Calculated properties

$\mathrm{Pb_{Ti}}$ in D019 Ti$_{3}$Al (1 out of 18) was studied in DFT (r2SCAN), where its lattice constant a equals 5.817 Å, its c equals 4.655 Å, its mean dopant–neighbour distance over the 12 closest atoms equals 2.939 Å and its change in average atomic volume equals 1.873 %.
Within DFT (r2SCAN), $\mathrm{Os_{Fe}}$ (10-fold site) in Fe$_{6}$B$_{2}$Si (space group Immm) (1 out of 24) is found to have a lattice constant a of 6.723 Å, a b-axis lattice constant of 6.892 Å, a c of 7.839 Å, a mean dopant–neighbour distance over the 10 closest atoms of 2.488 Å and a change in average atomic volume of 1.066 %.
Within DFT (r2SCAN), SrCoSi (space group P4/nmm) is found to have a lattice constant a of 3.892 Å, a c of 9.063 Å, a ρ of 4.224 g/cm³, a ⟨d$_{NN}$⟩ of 2.556 Å and a minimum interatomic distance of 2.244 Å.
CsAgPbF$_{6}$ (space group P312) was studied in hybrid DFT (HSE06), where its lattice constant a equals 6.242 Å and its c equals 6.187 Å.